hcp Hf (P63/mmc), neutral H interstitial, 36-atom cell, from the pure elements | SevenNet-0 (machine-learned potential) | formation energy -0.64 eV
monoclinic Cd2 Mg2 Te5 Zn1 (Cm), point defect V$_{Te}^{0}$ (next to 1 Cd, 2 Mg and 1 Zn), 30-atom supercell, referenced to the pure elements | WC (remark: doubtful: it includes the strain energy of another functional's geometry) | formation energy 3.04 eV